DFT results

At the r2SCAN+rVV10 level, a single Ru atom on unsupported graphene with a 5-7-7-5 Stone-Wales defect (remark: not checked against measurements; assumes that the spin changes freely) shows a barrier to pass through the sheet from where it lands of 2.94 eV. At the r2SCAN+rVV10 level, a slab model of the tetragonal Hf0.5Zr0.5O2 (112) surface (P42/nmc, free-standing, 8 cation layers) (indexed on a 3.6 × 3.6 × 5.2 Å cell, Hf and Zr in alternate planes, 2×1 cell, bare) (remark: not checked against measurements; it may have no barrier to the lower form; only metastable) shows a mean cation Bader charge in cation layer 1 (counted from the surface, mean of both faces) of 2.59 e, a mean cation Bader charge in cation layer 2 (counted from the surface, mean of both faces) of 2.64 e, a mean cation Bader charge in cation layer 3 (counted from the surface, mean of both faces) of 2.69 e and a mean cation Bader charge in cation layer 4 (counted from the surface, mean of both faces) of 2.68 e. According to r2SCAN+rVV10, an MFM capacitor of tetragonal (P4mm) KNbO3 (001) with its VN(001) top and bottom electrodes shorted (17 cation planes thick, ending in NbO2, rock-salt VN strained to fit the film, abrupt single-domain model, planes counted from the interface that the polarization points away from) (remark: not checked against measurements) has a mean cation Bader charge in cation plane 7 of 2.84 e, a mean cation Bader charge in cation plane 8 of 0.83 e, a mean cation Bader charge in cation plane 9 of 2.84 e, a mean cation Bader charge in cation plane 10 of 0.83 e, a mean cation Bader charge in cation plane 11 of 2.84 e and a mean cation Bader charge in cation plane 12 of 0.83 e. According to r2SCAN, an O atom (bonded to 2 Ga and 1 Zn; 2.77 Å from the defect) at an O vacancy holding one H (charge -1; as H on metal; the missing O was bonded to 1 Ga and 3 Zn; nearest metals Ga at 1.7 Å, Zn at 1.8 Å, Zn at 2.1 Å, Ga at 3.7 Å and In at 3.7 Å) in amorphous InGaZnO4 of low density (4.75 g/cm³) (remark: such values missed their lab check; a learned potential made the glass; it may ionize in a larger cell; metals trap two of the electrons, and in HSE06 such forms are almost never as stable as charge +1) has a quadrupole coupling C_Q of ¹⁷O of -4.92 MHz and a field-gradient asymmetry η of 0.56. At the r2SCAN level, fluorine incorporated on the carbon sublattice (FC) in 4H-SiC (on the quasi-cubic site of C, net spin 0 μB at charge +3 and 1 μB at charge +2, in a metastable form at charge +3) (remark: one charge is never the lowest (negative U); other motions may carry the capture; such barriers missed their lab check, and real ones can be far lower) shows a Marcus capture barrier (electron capture at charge +3) of 0.85 eV. According to rev-vdW-DF2, splitting of chemisorbed SiBr3I into adsorbed SiBr2I and a bromine adatom on Si-terminated WSi2(112) with the tetragonal structure (remark: not checked against measurements; an adsorbate has partly split) has a reaction energy (each species adsorbed separately) of -1.20 eV. At the r2SCAN+rVV10 level, α-PbO2-type TiO2 with 2 Sc for Ti and 1 O vacancy in 16 formula units (lowest arrangement found, stress-free) (remark: this method missed its lab check; the rutile cell can't hold a distortion that may lower it; these methods wrongly put other TiO2 phases below rutile; the α-PbO2-type cell's phonons weren't tested) shows an energy relative to the rutile phase of 4.4 meV per formula unit. At the B2GP-PLYP-D3(BJ)//ωB97X-D3(BJ) level, the gas-phase dissociative electron attachment e⁻ + AlMe2(OPh) → AlMe2 + OPh⁻ (remark: not checked against measurements) shows a thermochemical threshold energy at 0 K of 2.16 eV. According to r2SCAN molecular dynamics, one impact of a neutral 25 eV H atom on bare W(110) (incident along the normal, aimed at a point 0.1 Å from the highest W atom, on a line that passes 0.10 Å from W at the top and 1.48 Å from W 2.1 Å below the top, slab at 0 K) (remark: one trajectory, not a mean; leaves out the loss to the electrons, which may be larger) has a greatest depth of the H (below the host's highest atom, negative above it) of -0.80 Å, a closest approach of the projectile to any W atom of 0.81 Å and a greatest recoil energy of any of the slab's W atoms of 0.52 eV. According to r2SCAN+rVV10, one Ar atom on free-standing graphene with a six-atom hole (one ring) whose 6 rim atoms each carry one H (at the transition state for passing through) has a harmonic wavenumber of the guest with the sheet held still (highest mode) of 267 cm-1, a harmonic wavenumber of the guest with the sheet held still (2nd highest mode) of 243 cm-1 and an imaginary wavenumber along the path with the sheet held still of 110 cm-1. According to r2SCAN molecular dynamics, one impact of a neutral 5 eV H atom on pristine molybdenum (110) surface (incident along the normal, on a line that passes 0.87 Å from Mo at the top and 0.84 Å from Mo 2.1 Å below the top, slab at 0 K) (remark: the total energy wasn't well conserved; the error in the total energy is over a tenth of the energy lost; one trajectory, not a mean; leaves out the loss to the electrons, which may be larger) has a kinetic energy of the atoms that stay (at the run's end, after 99 fs) of 0.09 eV, a gain in potential energy (at the run's end, after 99 fs) of 0.19 eV and an energy carried off by the damping that stands for the surrounding solid (at the run's end, after 99 fs) of 0.01 eV. According to r2SCAN + a Boltzmann size-effect model, full-Heusler Au2ScAl (averaged over orientations, single crystal with fully diffuse surfaces) (remark: not checked against measurements; its bulk resistivity comes from a calculation that missed its lab check; the phonons aren't converged; the lattice has imaginary phonons at 295 K in one or more functionals) has a square-wire resistivity at 295 K (5 nm wide) of 63.6 μΩ cm, a square-wire resistivity at 295 K (10 nm wide) of 52.5 μΩ cm, a square-wire resistivity at 295 K (20 nm wide) of 47.2 μΩ cm and a square-wire resistivity at 295 K (50 nm wide) of 44.3 μΩ cm.